Simulation summary

We ran r2SCAN+rVV10 on the etch step (*Ge)SiF3 + HF(g) → *GeH + SiF4(g) (HF breaking the last Si-Ge back bond; once the site has reacted with 2 HF) on Si₀.₅Ge₀.₅(100)-(2×1) surface, each dimer atom capped by one H (reactant-state bonds at one Si centre: r(Si–F) = 1.58/1.59/1.59 Å, r(Si–Ge) = 2.37 Å, cell area = 1.22 nm²) (remark: one random arrangement of the alloy) and found that its length of the Ge–H bond formed in the reaction, in the product geometry is 1.53 Å.